{"formula": "FeIn2Te4", "sg": "Cm", "xc": "r2SCAN meta-GGA", "formation energy [eV per atom]": -0.31}
{"formula": "Mn2FeS3", "sg": "#129", "case": "double counting: fixed, bands: pbesol, kelvin: 600", "xc": "PBEsol+DMFT at 600 K with a fixed double counting, paramagnetic", "paramagnet's gap by DMFT [eV]": 0.0, "paramagnet's largest lasting local moment along one axis by DMFT [μB]": 4.48, "largest instantaneous local moment along one axis by DMFT [μB]": 4.53}
{"formula": "Bi2SiO5", "sg": "Cmc21", "case": "(010) surface", "xc": "r2SCAN meta-GGA", "surface energy [J/m²]": 0.69}
{"formula": "Mn2GeSe5", "sg": "#147", "xc": "r2SCAN+rVV10", "states at Fermi level [per eV per atom]": 0.32}
{"formula": "MnRu4", "sg": "R-3m", "xc": "r2SCAN meta-GGA", "net magnetic moment [μB per atom]": 0.00}
{"formula": "NiCo3S4", "sg": "#12", "xc": "r2SCAN+rVV10", "largest atomic moment [μB]": 1.10, "magnetisation [T]": 0.00, "size of the spin polarisation at Fermi level [%]": 0.00}
{"formula": "AgGeSiTe4", "sg": "#5", "xc": "r2SCAN+rVV10", "formation energy [eV per atom]": -0.03}
{"formula": "ordered Hg0.2Zn0.8Se", "sg": "#82", "case": "(211) surface plane", "xc": "r2SCAN+rVV10", "surface energy [J/m²]": 0.64}
{"formula": "CoPdZn2", "sg": "Fm-3m", "xc": "DFT (PBEsol)", "remark": "the magnetic order is undecided", "largest atomic moment [μB]": 0.13, "magnetisation [T]": 0.02, "size of the spin polarisation at Fermi level [%]": 27, "lead of parallel spins over the best other order [meV per magnetic atom]": 0.0}
{"formula": "NiIn3O6", "sg": "Pa-3", "xc": "r2SCAN+U", "net magnetic moment [μB per atom]": 0.00}
{"formula": "LaCuSiTe4", "sg": "#9", "xc": "HSE06+D3", "calculated band gap [eV]": 1.35}
{"formula": "V6PS", "sg": "#200", "case": "double counting: fixed, bands: pbesol, kelvin: 600", "xc": "PBEsol+DMFT at 600 K with a fixed double counting, paramagnetic", "paramagnet's gap by DMFT [eV]": 0.0, "mass enhancement by DMFT": 1.20, "electronic heat capacity coefficient γ by DMFT, per formula unit [mJ/(mol K²)]": 11.4, "paramagnet's largest lasting local moment along one axis by DMFT [μB]": 0.10, "largest instantaneous local moment along one axis by DMFT [μB]": 1.83}
{"formula": "Ba9B60O20", "sg": "#5", "xc": "r2SCAN meta-GGA", "volume [Å³ per atom]": 10.0}
{"formula": "RbK2I2", "sg": "#129", "xc": "rev-vdW-DF2", "net magnetic moment [μB per atom]": 0.00}
{"formula": "ScRh3O6", "sg": "#12", "xc": "r2SCAN meta-GGA", "volume [Å³ per atom]": 11.4}
{"formula": "YCoSbO6", "sg": "#2", "xc": "r2SCAN+U+rVV10", "formation energy [eV per atom]": -1.98}
{"formula": "chalcopyrite copper indium diselenide", "xc": "HSE06 hybrid DFT", "calculated least direct gap [eV]": 0.78, "calculated band gap with spin-orbit coupling [eV]": 0.69, "observed": "band gap = 1.05 eV (chalcopyrite, direct), band gap = 1.02 eV (chalcopyrite, 300 K)"}
{"formula": "Ag3GaI4", "sg": "Pmna", "xc": "r2SCAN+rVV10", "volume [Å³ per atom]": 34.0}
{"formula": "TiV8", "sg": "#139", "xc": "r2SCAN meta-GGA", "density [g/cm³]": 5.93, "energy above competing phases [meV/atom]": -6, "cohesive energy [eV/atom]": 4.68, "states at Fermi level [per eV per atom]": 1.16}
{"formula": "Ag2SiO3", "sg": "Aem2", "xc": "DD-r2SCANH with spin-orbit coupling", "excess of the least direct gap over the band gap by DD-r2SCANH [eV]": 0.62}
{"formula": "ZnHfRuO6", "sg": "#33", "xc": "r2SCAN meta-GGA", "density [g/cm³]": 6.43, "cohesive energy [eV/atom]": 5.39}
{"formula": "FeSnSe3", "sg": "#2", "xc": "r2SCAN+rVV10", "calculated least direct gap [eV]": 0.48}
{"formula": "Ag3ScGeO5", "sg": "#8", "xc": "r2SCAN meta-GGA", "density [g/cm³]": 6.64, "energy above competing phases [meV/atom]": 31, "cohesive energy [eV/atom]": 4.64}
{"formula": "InSb2Se3", "sg": "#164", "xc": "G0W0 from HSE06 with spin-orbit coupling", "inversion energy by G0W0 (negative if inverted) [eV]": -0.12, "margin of the class by G0W0 [eV]": 0.12, "lasting inversion energy by G0W0 [eV]": 0.00}